Calculated properties

Fe2Rh3Cu (P-3m1), (10-10) surface, 7.2 Å film; DFT-HSE06 (remark: doubtful: the cells may differ in a second way, such as a distortion that only some of them made, so their differences needn't come from the stated change); work function 4.58 eV
YbPb (P4/mmm), (110) surface, 5.0 Å film; DFT-HSE06 (remark: doubtful); density of electronic states g(E) within roughly 0.2 eV on either side of the Fermi level 0.383 states/eV per atom
AuPd<sub>8</sub>Sn<sub>2</sub>(001) (Immm, #71), 6.0 Å thick film; DFT-PBEsol; work function 4.97 eV
AlGa<sub>6</sub>Sb<sub>7</sub> (P1, #1), Zn on the Ga site (site 5 of 6), 1 out of 12; DFT (LDA) (remark: doubtful: it includes the strain energy of another functional's geometry); substitution energy E<sub>sub</sub> 0.34 eV
Ga<sub>4</sub>GeSiTe<sub>2</sub> (I-4, #82); DFT-r2SCAN; formation enthalpy -0.22 eV atom⁻¹
infinite-layer SrCuO2 (P4/mmm), Pt substituting for Cu, 1 in 8; PBEsol+DMFT; largest screened d-shell local moment in the paramagnetic phase 0.022 μ_B; max. d-shell μ<sub>inst</sub> 0.871 μ_B
Hf<sub>5</sub>N<sub>2</sub>Zr<sub>2</sub>(010) (C2/m, #12), 6.6 Å thick film; r²SCAN+SOC (remark: doubtful: it includes the strain energy of another functional's geometry); surface energy γ 1.75 J m⁻²
Cl<sub>6</sub>Cs<sub>2</sub>Mn(110) (Fm-3m, #225), 10.7 Å thick film; DFT-HSE06; electron affinity χ 5.52 eV
Al<sub>2</sub>Lu<sub>6</sub>N (Fm-3m, #225); r²SCAN+SOC; formation enthalpy -0.64 eV atom⁻¹
Co<sub>2</sub>Ga<sub>2</sub>Sr (I4/mmm, #139); HISS; calculated electronic band gap 0.00 eV
bixbyite indium oxide, Au on the In site (site 1 of 2), 1 out of 16; optB88-vdW; total spin moment per cell 1.945 μ_B; largest single-site spin moment (m<sub>max</sub>) 0.802 μ_B
MgZn3SeTe3 (Cm), (010) surface, 4.3 Å film; DFT (LDA); calculated electronic band gap 2.81 eV
AlCoGe (P4/nmm, #129), Si on the Ge site, 1 out of 8; SevenNet-0 (machine-learned potential); substitution energy E<sub>sub</sub> -0.36 eV
AuMg<sub>5</sub>Zn<sub>2</sub> (I4/mcm, #140); DFT-r2SCAN (remark: doubtful: the k-mesh, or the interpolation on it, may be too coarse); a-axis length 6.988 Å; c-axis lattice parameter 12.45 Å
ClCsO<sub>2</sub>Rb(010) (Cm, #8), 4.9 Å thick film; mBEEF (remark: doubtful: it includes the strain energy of another functional's geometry); surface energy γ 0.21 J m⁻²
LaP<sub>5</sub>Y<sub>4</sub>(001) (Immm, #71), 10.0 Å thick film; optB88-vdW; density of electronic states g(E) within roughly 0.2 eV on either side of the Fermi level 0.293 states/eV per atom
C<sub>4</sub>NbTaTi<sub>2</sub> (I4/mmm, #139), neutral C monovacancy (next to 1 Nb, 1 Ta and 4 Ti), 32-atom host supercell; DFT-HSE06; density of electronic states g(E) within roughly 0.4 eV on either side of the Fermi level 0.254 states/eV per atom
kesterite CZTS, Sc on the Cu site (site 1 of 2), 1 out of 8; DFT-r2SCAN; substitution energy E<sub>sub</sub> -1.36 eV
F<sub>2</sub>O<sub>3</sub>Sr<sub>4</sub> (C2/m, #12); DFT (LDA); calculated electronic band gap 3.16 eV
AgCu<sub>2</sub>Ni (R-3m, #166); DFT-r2SCAN; softest optical mode frequency at q = 0 (negative if unstable) 62.59 cm-1
Cl<sub>2</sub>MnO<sub>2</sub>Sn<sub>2</sub> (C2/m, #12); r²SCAN+rVV10 (remark: not the ground state); average interlayer spacing 6.478 Å
Ta<sub>2</sub>V<sub>3</sub>W (R-3m, #166), neutral O interstitial defect, 24-atom host supercell; r²SCAN+D3(BJ)-ATM (remark: doubtful: the average over energy may be far from the value at the Fermi level itself, and can even change the other way); density of electronic states g(E) within roughly 0.4 eV on either side of the Fermi level 0.567 states/eV per atom
Mg<sub>5</sub>Ni(110) (P4/mmm, #123), 6.6 Å thick film; DFT-HSE06; calculated electronic band gap 0.00 eV
CdS<sub>2</sub>Sn<sub>2</sub>Te (Cmcm, #63); DFT-r2SCAN (remark: doubtful: the cell and its end members may not have kept one structure); energy of mixing ΔE<sub>mix</sub> (reference states: Sn<sub>2</sub>CdS<sub>3</sub> and Sn<sub>2</sub>CdTe<sub>3</sub>, both in space group I4/mmm) 58.43 meV/atom